Compound, Symmetry, Functional, Volume [Å³/atom]
ordered Cs0.5Rb0.5PbI3, #123, PET-MAD-S 1.6 (machine-learned potential), 50.9